DFT-r2SCAN run on N4Nb2Ni [Fd-3m] finished: atomic volume = 11.7 Å3/atom
DFT (LDA) run on Co3Ni4Pt [P4/mmm] finished: atomic volume = 10.7 Å3/atom
DFT-r2SCAN run on FNW [P6_3cm] finished: atomic volume = 11.7 Å3/atom
SCAN run on CaK4Nb4O15Rh [P4/m] finished: atomic volume = 12.5 Å3/atom
r2SCAN+U run on Mn2HfV2O6 [Pnma] finished: atomic volume = 11.4 Å3/atom
DFT-PBEsol run on Li3Sc5Si16W12 [P1] finished: atomic volume = 15.1 Å3/atom
r2SCAN+rVV10 run on Mg5P2Si [Cc] finished: atomic volume = 21.6 Å3/atom
DFT-r2SCAN run on O6Os2Sr [Pmma] finished: atomic volume = 12.8 Å3/atom